Simulation summary

Calculations on the recoil ejection of Cu from the surface of bare (100) face of Cu (kick 25° from the outward normal at a random open azimuth to the Cu atom, which has 8 Cu-Cu bonds to the surface and is outermost, 1.01 nm² cell at 0 K, one trajectory after a recoil of 6.872 eV) with r²SCAN molecular dynamics (remark: may be off, as the trajectory didn't conserve energy well) yield a maximum attractive force on the departing Cu atom of 1.59 eV/Å, a height gained by the copper atom at the force maximum of 2.35 Å, an ejection angle from the surface normal as the Cu clears the surface of 57 deg, a lateral translational energy of Cu upon detachment from the surface of 1.51 eV, a substrate kinetic energy as the copper atom escapes from the surface of 0.22 eV and a displacement of the most displaced slab atom as the copper atom clears the surface of 0.31 Å.